crystal	space group	functional	net magnetization [T]	electron spin polarisation at εF [%]
Ba7In2SbN2	Cmmm	r²SCAN+rVV10	0.027	-74